First-principles data

r2SCAN with HSE06 band edges run on rutile GeO₂, Se_{O}, optimal growth conditions for doping, Se at -0.47 eV and O at -2.73 eV on a chemical-potential scale where the pure elements are 0 (remark: an unsure finite-size correction; not checked against measurements) finished: formation energy with Fermi level at valence band top (charge +4) = -0.81 eV, formation energy with Fermi level at valence band top (charge +3) = 0.97 eV
r2SCAN with HSE06 band edges run on ordered Ga₀.₈₇₅Al₀.₁₂₅As (No. 216), Rh_{Ga}, ordered alloy, 4a site coordinated by 4 As at an average distance of 2.46 Å, under the growth conditions most favorable for this defect, Δμ_Rh = -1.3 eV and Δμ_Ga = -0.68 eV relative to the elemental phases (remark: the defect may not keep this charge in a larger cell; not checked against measurements) finished: formation energy with Fermi level at valence band top (charge -3) = 7.02 eV